DFT results

r²SCAN run on low-density non-crystalline InGaZnO₄ (mass density 5.24 g/cm³), O atom (bonded to 2 Ga and 1 Zn; 3.07 Å from the defect) at an O vacancy (charge +2; the missing O was bonded to 1 In, 1 Ga and 1 Zn; nearest metals In at 2.3 Å, Zn at 2.4 Å, Ga at 2.8 Å, In at 3.1 Å and Ga at 3.4 Å) (remark: not checked against measurements; a learned potential made the glass; without the cell's charged background, about 0.2 eV higher per unit of positive charge; with the core hole its sign may differ) finished: initial-state O 1s binding-energy shift (relative to its element's mean in the defect-free film) = 0.87 eV, initial-state O 1s binding-energy shift (relative to the same atom without the defect) = 0.46 eV